According to HSEsol, the (101) surface of MgSc4Al5 (P4/mmm) (6.2 Å film) has a theoretical band gap of 0.00 eV.